When the reaction 3 HfSi(s) + Si3H8(g) → 3 HfSi2(s) + 4 H2(g) is calculated with rev-vdW-DF2 (remark: not checked against measurements), the ΔE_elec of reaction is -1.06 eV, the free energy change of the reaction at 200 °C, 1 bar of each gas is -2.54 eV, the free energy change of the reaction at 300 °C, 1 bar of each gas is -2.81 eV and the free energy change of the reaction at 400 °C, 1 bar of each gas is -3.09 eV. We ran RPBE//rev-vdW-DF2 on the reaction W(CH3)6(g) + 6 O2(g) → W(s) + 6 CO2(g) + 9 H2(g) (remark: this method missed its lab check, putting depositions too far uphill) and found that its ΔE_elec of reaction is -24.02 eV, its free energy change of the reaction at 200 °C, 1 bar of each gas is -29.52 eV, its free energy change of the reaction at 300 °C, 1 bar of each gas is -30.39 eV and its free energy change of the reaction at 400 °C, 1 bar of each gas is -31.28 eV.